DFT results

[r2SCAN] Pt5AuZn6 (space group Cmmm): nearest neighbours (Pt–Zn) = 2.65 Å, nearest neighbours (Au–Zn) = 2.72 Å